N-substituted o-ZrO<sub>2</sub> (Pca2₁, polar) with N on 6.25% of anion sites and compensating vacancies on 3.12% of O sites, relaxed lattice, Zr<sub>32</sub>O<sub>58</sub>N<sub>4</sub> simulation cell | DFT (r2SCAN) (remark: not checked against measurements; the polar phase is strongly distorted; a more distorted form of the stress-free polar phase is lower) | mean optical permittivity: 5.23
amorphous SiO<sub>2</sub> surface bearing 4.1 OH groups per nm², SnCl4 adsorbed, surface cell area 1.45 nm² | r2SCAN+rVV10 (remark: one patch of a glass that a learned potential made; the slab has a lower form) | shortest distance from the molecule's Cl to the surface's H: 2.41 Å | net Bader charge of the adsorbed molecule: 0.02 e
substitutional F on the O site in amorphous In-Ga-O (In:Ga = 1:5), O site, d(Ga–O) = 1.84, 1.87 Å and d(In–O) = 2.09 Å in the defect-free cell | HISS (remark: a learned potential made the glass; not checked against measurements; one site in one model; includes a lasting rearrangement of the glass) | reaction energy of filling the O vacancy (negative if favourable) (from ½F2, charge 0 when empty and +1 when filled, Fermi level at the conduction band minimum): -4.18 eV | reaction energy of filling the O vacancy (negative if favourable) (from ½F2, charge +2 when empty and +1 when filled, Fermi level at the conduction band minimum): -6.37 eV
HfO<sub>2</sub> [Pca2<sub>1</sub>], substitutional Ag on the Hf site, optimal growth conditions for doping, Ag at 0 eV and Hf at -9.15 eV on a chemical-potential scale where the pure elements are 0 | r2SCAN with HSE06 band edges (remark: not checked against measurements) | formation energy with Fermi level at valence band top (charge +1): 3.26 eV | formation energy with Fermi level at valence band top (charge 0): 3.98 eV | formation energy with Fermi level at valence band top (charge -1): 5.32 eV | formation energy with Fermi level at valence band top (charge -2): 7.32 eV | formation energy with Fermi level at valence band top (charge -3): 10.35 eV | formation energy with Fermi level in mid gap: 1.23 eV
amorphous Al<sub>2</sub>O<sub>3</sub> surface bearing 7.2 OH groups per nm², reaction O-H* + Mo(NtBu)2(NMe2)2 → O-Mo(NtBu)2(NMe2)* + HNMe2 (Mo(NtBu)2(NMe2)2 = bis(tert-butylimido)bis(dimethylamido)molybdenum) at a full inhibitor layer of bis(dimethylamino)dimethylsilane (bound by SiMe2(NMe2)2 + H* → SiC4H12N* + C2H7N; 1.8 per nm²), less one molecule per cell,, 1.11 nm² surface unit cell, gas-phase pressure of 10 Pa | transition-state theory on r2SCAN+rVV10 (remark: not checked against measurements; from a constrained structure, not a true saddle; one patch of a glass that a learned potential made; the slab has a lower form; the top may be a constrained point on the way into the layer; with estimated vibrations) | log10 of the reverse rate constant in s⁻¹ (250 °C): 7.3 | log10 of the reaction probability per collision (250 °C): -3.3
the gas-phase ion-pair formation e⁻ + GeHI3 → GeHI2⁺ + I⁻ + e⁻ | PBE0-D3(BJ)//ωB97X-D3(BJ) (remark: not checked against measurements) | thermochemical threshold energy at 0 K: 7.18 eV
clean (111) surface of copper, reaction C4H4N* + H2O → pyrrole + OH* at a full inhibitor layer of pyrrole (bound by pyrrole → C4H4N* + ½ H2; 4.0 per nm²), 1.48 nm² surface unit cell, gas-phase pressure of 10 Pa | transition-state theory on optB88-vdW//r2SCAN+rVV10 (remark: r2SCAN+rVV10 missed its lab check on layers' densities and losses; includes a rearrangement of the surface) | Arrhenius activation energy of the reaction from the adsorbed state (250 °C): 0.13 eV | log10 of the rate constant of the reaction from the adsorbed state in s⁻¹ (250 °C): 11.9
a-In-Ga-O (cation ratio In:Ga = 1:1), O atom (bonded to 2 In and 1 Ga at 1.86 to 2.07 Å), quenched structure 2, no defects | HSE06 on r2SCAN geometries (remark: such values missed their lab check; a learned potential made the glass) | quadrupole coupling C_Q of ¹⁷O: 5.69 MHz
bare AlAs(110) surface, reaction Mg (adatom) + Al (top layer) → Mg (top layer) + Al (adatom) (an adatom's exchange into the top layer), 1.36 nm² supercell | RPBE//r2SCAN+rVV10 (remark: not checked against measurements) | reaction energy: 0.48 eV | reaction energy (to the product, at the best site found): -0.23 eV
Ag [Fm-3m], slip by 1/2[1-10] on (111) | LDA on r2SCAN geometries (remark: not checked against measurements) | unstable stacking fault energy (also relaxed sideways): 131 mJ/m²
Ir<sub>2</sub>LaSi<sub>2</sub> [P4/nmm], geometry optimized at the r²SCAN level | LAK | ballistic conductance per area (across the (001) plane): 0.229 ×10¹⁵ S/m² | ballistic conductance per area (across the (100) plane): 0.568 ×10¹⁵ S/m² | ballistic conductance per area (across the (110) plane): 0.566 ×10¹⁵ S/m² | ballistic conductance per area (across the (101) plane): 0.549 ×10¹⁵ S/m² | ballistic conductance per area (across the (111) plane): 0.553 ×10¹⁵ S/m²
gas-phase abstraction Cu(iPr-amd) + OH → Cu(CH3CH(CH2)NC(CH3)NCH(CH3)CH3) + H2O, iPr-amd: N,N'-diisopropylacetamidinate | transition-state theory with Eckart tunneling on r2SCAN-D4//ωB97X-D3(BJ) (remark: not checked against measurements; in ωB97M-V at 300 °C it's limited by collisions, so only an upper bound; overstated, as the saddle lies below the reactants; the pair may be trapped as a complex) | log10 of the rate constant in cm³ molecule⁻¹ s⁻¹ (100 °C, high-pressure limit): -9.3 | log10 of the rate constant in cm³ molecule⁻¹ s⁻¹ (200 °C, high-pressure limit): -9.2 | log10 of the rate constant in cm³ molecule⁻¹ s⁻¹ (300 °C, high-pressure limit): -9.2 | log10 of the rate constant in cm³ molecule⁻¹ s⁻¹ (400 °C, high-pressure limit): -9.1